formula, system, method, remark, result
homogeneous gas reaction in which W(CO)5 oxidatively adds HF to afford WHF(CO)5, -, ωB97M-V//ωB97X-D3(BJ), this method missed its lab check on transition metals' reaction enthalpies; the path may end in a higher isomer of the product, ΔH of reaction at 298 K -81.4 kJ/mol; Gibbs free energy of the products relative to the reactants at 100 °C and 1 bar -34.0 kJ/mol; Gibbs free energy of the products relative to the reactants at 200 °C and 1 bar -21.2 kJ/mol; Gibbs free energy of the products relative to the reactants at 300 °C and 1 bar -8.6 kJ/mol; Gibbs free energy of the products relative to the reactants at 400 °C and 1 bar 3.9 kJ/mol
"Al-doped ZnSe (F-43m, 6.9×10²⁰ cm⁻³, 3.12% of Zn sites substituted)", "periodic array of neutral dopants, at the undoped r2SCAN lattice, no spin-orbit coupling", TASK on r2SCAN geometries, the same calculation in HSE06 missed its lab check; the sampled k-points may miss some valleys, "optical band gap widening (undoped host, same electron concentration, jellium background) 1.122 eV; m*e,opt of the undoped host at matched carrier density with jellium compensation 0.409 mₑ; unscreened ωp of the jellium-compensated pristine host at equal electron concentration 1.52 eV"